Simulation summary

formula, symmetry, system, theory, remark, result
atomic N adsorbed on Ir(111) precovered with 3.1 acac per nm², -, "1.61 nm² cell, acac: acetylacetonate", RPBE//rev-vdW-DF2, the same calculation in rev-vdW-DF2 missed its lab check on clean surfaces; the layer rearranges into a lower form than its reference; the search may have missed a lower arrangement of the layer; the clean surface's cell may differ in width, shift in adsorption energy vs. the clean surface (positive if weaker) 0.37 eV
nickel monoaluminide, No. 221, "off-center C_Ni paired with off-center O_Ni, CsCl type, 108-site supercell, r = 2.76 Å (lattice-site distance 2.86 Å), 2 common host neighbours, C has 1 Ni and 4 Al nearest neighbours, O has 4 Al and 1 Ni", r2SCAN, -, excess relaxation volume of the pair over the two separated defects combined 0.4 Å3; largest shift in position of any host atom 0.32 Å; C Bader charge -2.45 e; minimum C-Ni distance 1.95 Å; off-center displacement of C 1.15 Å; O Bader charge -1.71 e
clean Co(0001) surface, -, "surface Co atom (bonded to 9 Co, and to Cl of the adsorbate; 0.1 Å above the adsorbate-free surface's top heavy atom; one of 4 alike) beside intact adsorbed HfCp2Cl2, θ = 1.19 nm⁻²", RPBE ΔSCF on r2SCAN+rVV10 geometries, "its lab check passed, but had no case like this; its calibration, in a metal, may not carry over; about the mean of a spin-split line", "Co 2p3/2 core-level binding energy (CLBE, Fermi-level reference, aligned to one measured peak) 778.08 eV"
originally adsorbate-free β-Si3N4(10-10) following uptake of 1.5 H atoms nm⁻², -, "reaction 1/2 H2(g) → H(surface), in-plane supercell area: 1.32 nm2", RPBE//r2SCAN+rVV10, not checked against measurements, "coverage-averaged reaction energy, 0 → this coverage -1.44 eV"
C, Fd-3m, "Be on C's site next to N on C's site, charge 0, spin 1/2, about Cs symmetry", PBEsol on HSE06 geometries, -, total beryllium spin population 0.11 electrons; total carbon spin population 0.89 electrons; total nitrogen spin population 0.00 electrons
otherwise H-covered Ge(001) with a (2×1) reconstruction, -, "reaction AsCl3(g) → AsCl2* + Cl* (dissociative adsorption) at the two atoms of one dimer (bare Ge and bare Ge), 2.56 nm² simulation cell", r2SCAN+rVV10, this method missed its lab check on barriers; a barrierless path may exist, forward reaction barrier from the adsorbed state 0.06 eV; TS energy vs. separated reactants -0.59 eV; activation energy for the back reaction 1.91 eV; effective energy barrier (largest climb from any state to any later state on the path) 0.06 eV
"hydroxylated (-111) surface of monoclinic HfO2 (2.3 terminal OH/nm², 2.3 bridging OH/nm², 2.3 H2O/nm²)", -, "Hf atom (in C12H33HfN4; bonded to 4 N, and to 2 O of the surface) of reacted Hf(NEtMe)4 (turned into C12H33HfN4 (with H from the slab, on Hf and O)), θ = 0.76 nm⁻²", PBEsol ΔSCF on r2SCAN+rVV10 geometries, not checked against measurements; other products may be lower; less sure for a transition metal in a compound, Hf 4f7/2 core-level shift with respect to Hf bound to 4 N in gas-phase TEMAH 0.49 eV
AlSc, No. 221, Fe_Al, PBEsol on r2SCAN geometries, -, magnetic moment on the Fe atom 0.92 μB